(110)-oriented CuSe surface [F-43m, No. 216], film 7.6 angstroms in thickness / PET-MAD-S 1.6 (machine-learned potential) / surface energy σ: 0.55 J m⁻²
(010)-oriented Ge2N2O surface [Cmc21, No. 36], film 11.7 angstroms in thickness / DFT (PBE) / surface energy σ: 1.45 J m⁻²
(11-20)-oriented wurtzite CdS surface [P63mc, No. 186], film 8.3 angstroms in thickness / MACE-MPA-0 (machine-learned potential) / surface energy σ: 0.28 J m⁻²
Sn2SSe [Pmn21], (100) surface, 8.2 Å film / DFT (r2SCAN) (remark: doubtful: it includes the strain energy of another functional's geometry) / surface energy σ: 0.32 J m⁻²
(100)-oriented In2GaP3 surface [I-4m2, No. 119], film 6.1 angstroms in thickness / PBEsol+D3(BJ) (remark: doubtful: it includes the strain energy of another functional's geometry) / surface energy σ: 1.06 J m⁻²
(11-20)-oriented RuIr surface [R-3m, No. 166], film 9.5 angstroms in thickness / PET-OMAD-S (machine-learned potential) / surface energy σ: 3.26 J m⁻²
(111)-oriented Li3As surface [Pm-3m, No. 221], film 11.4 angstroms in thickness / DFT-LDA (remark: doubtful: it includes the strain energy of another functional's geometry) / surface energy σ: 0.62 J m⁻²
(001)-oriented MoGeSi surface [Cmcm, No. 63], film 11.6 angstroms in thickness / WC (remark: doubtful: it includes the strain energy of another functional's geometry) / surface energy σ: 2.11 J m⁻²
(100)-oriented InAl2As2Sb surface [Imm2, No. 44], film 4.2 angstroms in thickness / DFT (PBEsol) / surface energy σ: 0.53 J m⁻²
(111)-oriented cuprite-type Ag2O surface, film 10.9 angstroms in thickness / DFT-LDA (remark: doubtful: it includes the strain energy of another functional's geometry) / surface energy σ: 0.74 J m⁻²
(001)-oriented MnP-type NiSi surface, film 11.0 angstroms in thickness / DFT (PBE) (remark: doubtful: it includes the strain energy of another functional's geometry) / surface energy σ: 1.87 J m⁻²
(100)-oriented LaSbTe surface [P4/nmm, No. 129], film 10.9 angstroms in thickness / DFT-LDA (remark: doubtful: it includes the strain energy of another functional's geometry) / surface energy σ: 1.00 J m⁻²
(110)-oriented L10 NiPt surface [P4/mmm, No. 123], film 17.1 angstroms in thickness / rev-vdW-DF2 (remark: doubtful: it includes the strain energy of another functional's geometry) / surface energy σ: 2.40 J m⁻²
(111)-oriented alpha-Al surface, film 9.3 angstroms in thickness / EAM (force field) / surface energy σ: 0.87 J m⁻²; vs experiment: Al (fcc, Fm-3m): mean surface energy = 1.1 J/m²
C49 TiSi2 [Cmcm], (001) surface, 3.6 Å film / PET-OMAD-S (machine-learned potential) / surface energy σ: 1.88 J m⁻²
(100)-oriented In2AlSb3 surface [I-4m2, No. 119], film 9.2 angstroms in thickness / DFT (PBE) / surface energy σ: 0.40 J m⁻²
Fe3NiP2 [Pmn21], (100) surface, 5.3 Å film / WC (remark: doubtful: it includes the strain energy of another functional's geometry) / surface energy σ: 2.47 J m⁻²
(010)-oriented Li4Cl3Br surface [C2/m, No. 12], film 3.6 angstroms in thickness / DFT (PBE) (remark: doubtful: it includes the strain energy of another functional's geometry) / surface energy σ: 0.23 J m⁻²
(001)-oriented Ti2NbN3 surface [I4/mmm, No. 139], film 19.2 angstroms in thickness / DFT (PBE) (remark: doubtful: it includes the strain energy of another functional's geometry) / surface energy σ: 1.25 J m⁻²
(010)-oriented Fe3CoPdNi surface [Cm, No. 8], film 7.2 angstroms in thickness / DFT (r2SCAN) (remark: doubtful: it includes the strain energy of another functional's geometry) / surface energy σ: 2.26 J m⁻²
(110)-oriented CuAl surface [P4/mmm, No. 123], film 4.1 angstroms in thickness / DFT (PBE) / surface energy σ: 1.14 J m⁻²
(110)-oriented face-centered cubic Pt surface, film 8.4 angstroms in thickness / MACE-MPA-0 (machine-learned potential) / surface energy σ: 2.04 J m⁻²; vs experiment: Pt (Fm-3m): mean surface energy = 2.28 J/m² (solid at melting point)
(100)-oriented ScPO4 surface [I-4, No. 82], film 11.4 angstroms in thickness / MACE-MPA-0 (machine-learned potential) / surface energy σ: 0.86 J m⁻²
(110)-oriented alpha-MoB surface, film 4.4 angstroms in thickness / DFT (PBEsol) / surface energy σ: 3.05 J m⁻²